{"compound": "rhombohedral GaAl4N2P3", "space_group": "#160", "system": "under biaxial strain of +0.8% in the (10-10) plane", "method": "PBEsol", "theoretical band gap [eV]": 0.00}
{"compound": "monoclinic ScCuV2O7 (scandium copper vanadium oxide)", "space_group": "#5", "method": "r2SCAN", "theoretical band gap [eV]": 0.82}
{"compound": "CoLi7", "space_group": "Fm-3m", "method": "HSE06", "remark": "not the ground state", "theoretical band gap [eV]": 0.00}
{"compound": "inverse perovskite Sr3GeO", "space_group": "#62", "method": "PBEsol", "theoretical band gap [eV]": 0.30}